Calculated properties

| crystal | system | functional | O-Mg distance of the newly formed bond in the product [angstrom] |
|---|---|---|---|
| MgCl2 surface with (10-14) orientation | ligand transfer Cl* + Hacac → acac* + HCl, which hands acac to a top Mg atom (originally bonded to 5 Cl), 1.56 nm² cell | r2SCAN+rVV10 | 2.13 |